* HfZr3Pt4Ge4 (P-43m): HSEsol (remark: doubtful: it includes the strain energy of another functional's geometry) formation energy referenced to the F-43m phases of ZrPtGe and HfPtGe -0.291 meV/atom